Sc8Se3S4 [C2/m], neutral Sc vacancy (next to 3 S and 2 Se), 30-atom cell, from the pure elements
functional: OFR2
remark: doubtful: it includes the strain energy of another functional's geometry
energy of formation: 0.97 eV

Ba6 Bi1 K3 O3 Sb2 [C2/m, #12]
functional: r2SCAN
hole effective mass (harmonic mean over directions): 0.219 m_e
ΔE_mix vs. P4/mmm KBa2BiO and P4/mmm KBa2SbO: 0.280 meV per atom

In4N3P [P3m1]
functional: r2SCAN
a-axis length: 3.678 Å
unit cell dimension c: 12.15 Å

(100)-oriented As3 Pd4 Sr2 surface [I-4m2, #119], film thickness 6.4 Å
functional: r2SCAN
electron work function: 3.86 eV

O1 S1 Se6 Si4 [Cm, #8]
functional: HSE06+D3
theoretical VBM–CBM gap: 3.19 eV

Hf3 S2 Se6 Ti1 [C2/m, #12]
functional: r2SCAN+D3(BJ)
volume per atom: 23.8 Å^3/atom

WMoS2Te2, neutral S-on-Te antisite (next to 2 Mo and 1 W) in a sheet, 36-atom cell
functional: HSE06
separation of the outermost nuclei along the surface normal: 3.478 Å
mean radial displacement of the defect's first coordination shell (positive outward): -0.020 Å
maximum displacement of a host atom from its unrelaxed position: 0.113 Å

antiperovskite Ca3SnO [Pm-3m]
functional: AM05
theoretical VBM–CBM gap: 0.00 eV